Task: estimate the RPBE//rev-vdW-DF2 result for Al(CH₃)F(ads) → AlF(ads) + CH₃(ads) on Rh(100) (remark: this method puts whole depositions too far uphill).
Answer: reaction energy at infinite separation of the adsorbed species -0.67 eV

Task: estimate the rev-vdW-DF2 result for the reaction (Cp)* → cyclo[CCHCHCHCH]* + H* on Si-terminated PtSi(011) (axes b < a < c) precovered with 15.8 Si per nm² (surface cell area 1.58 nm²) (remark: not checked against measurements; the surface itself rearranges; the layer rearranges into a higher form than its reference, and a lower one may exist; an adsorbed state may be short-lived; the layer rearranges into a lower form than its reference; the search may have missed a lower arrangement of the layer).
Answer: reaction energy at infinite separation of the adsorbed species -0.25 eV